compound  space group  functional  result
NaLi2F3  I4/mmm  GW (G₀W₀@HSE06)  computed smallest direct gap 11.03 eV
LaIn2BiTe3S  Pm  DFT-PBEsol  elastic Debye temperature 147.0 K